{"compound": "bare (001) surface of C54-TiSi2", "system": "Mo atom (bonded to O and 4 Cl, and to 2 Si and Ti of the surface) of intact adsorbed MoOCl4, adsorbed at an areal density of 0.64/nm²", "method": "r2SCAN ΔSCF on r2SCAN+rVV10 geometries", "remark": "its lab check passed, but had no case like this; the thin slab distorts; the surface is metastable, as it has a lower form; partly dissociated, with a bond stretched by over 18%; its calibration, in a metal, may not carry over; at best metastable, as a reacted form is lower; about the mean of a spin-split line; less sure for a transition metal in a compound", "core-level Mo 3d5/2 binding energy (from the Fermi level, calibrated to one measured line) [eV]": 228.52}